With r2SCAN+D4, we obtain for Mg2Zn3Se5 (I-4m2) an average ε_∞ of 5.431, a directionally averaged long-wavelength refractive index of 2.330 and a double refraction (n_e − n_o) of -0.033.

With WC, we obtain for Ga2TiHfSb2 (Imma) (remark: doubtful: it includes the strain energy of another functional's geometry) a ΔE_mix vs. P4/nmm TiGaSb and P4/nmm HfGaSb of 14.64 meV per atom.